auricupride (AuCu₃); PBEsol; elastic constant C44 79.98 GPa; Drude plasma energy (mean over directions) 7.269 eV; resistivity times mean free path, ρλ (mean over directions) 9.452 10⁻¹⁶ Ω m²; Poisson's ratio (Hill average) 0.352; longitudinal speed of sound in a polycrystal 4.412 km/s; transverse speed of sound in a polycrystal 2.111 km/s; vs experiment: C44 66.3 GPa (fcc, single crystal, ordered)
MgPb₃ [Pm3̄m]; PBEsol (remark: doubtful); density of states within about 0.2 eV of the Fermi level 0.431 states/eV per atom; mean Fermi velocity 7.027 10⁵ m/s